Q: What does HSE06 hybrid DFT give for H_i close to the Si(001)–HfO2 boundary (0.3 Å into the Si from interface 1, the upper (001) face of Si against HfO2, bonded to 1 O at charge +1, bonded to 2 Hf at charge -1) (remark: one site in one model)?
A: The integrated spin density in charge state 0 is 1 μ_B, the shortest bond distance from the H atom, to a neighbouring Si, charge state 0 is 1.675 Å, the atomic charge of H in the intrinsic atomic orbital basis, charge state 0 is -0.10 e and the largest atomic Hirshfeld spin population, on Si, charge state 0 is 0.18 μ_B.